formula, space group, system, theory, remark, energy of substitution [eV]
chalcopyrite ZnSiAs2, I-42d, "Sb substituting for As, 1 in 16", PET-OMAD-S (machine-learned potential), -, 0.63
Tl3PO4, "P63, #173", "Sb_P defect, 1 in 4", r²SCAN+SOC, doubtful: it includes the strain energy of another functional's geometry, 5.12
intermetallic SrPdIn4, "P21/m, #11", "Ni_Pd defect, 1 in 4", HSE, -, 1.12
Ge4SSe3, P21, "Cl substituting for S, 1 in 4", MACE-MPA-0 (machine-learned potential), doubtful: it includes the strain energy of another functional's geometry, -0.15
Ti3C2Si, "P63/mmc, #194", "Mg_Si defect, 1 in 8", PET-OMat-S (machine-learned potential), -, 1.56
Hf5Zr2C3N4, "Cm, #8", "Se_N defect (site 3 of 4), 1 in 12", r²SCAN, doubtful, 3.67
Ga3AlNP3, Pmm2, "In substituting for Ga (site 3 of 3), 1 in 12", MACE-MPA-0 (machine-learned potential), -, 0.83
CuIn5S4Se4, "P-42m, #111", "Sb_Se defect, 1 in 8", optB88-vdW, doubtful: it includes the strain energy of another functional's geometry, 1.52
Hf2VN3, P-3m1, "W substituting for V, 1 in 4", r²SCAN+SOC, doubtful: it includes the strain energy of another functional's geometry, 2.39
Hf2TiPd2Ni2Sb4, "P1, #1", "Co_Ni defect (site 1 of 2), 1 in 6", HSE, -, 0.94
barium calcium zinc antimonide (BaCaZnSb2), "Cmc21, #36", "Te_Sb defect (8-fold site), 1 in 12", vdW-DF2, doubtful: it includes the strain energy of another functional's geometry, -0.60
tantalum aluminum carbide (Ta3Al2C), "P4132, #213", "P_C defect, 1 in 4", HSE, doubtful: it includes the strain energy of another functional's geometry, 0.80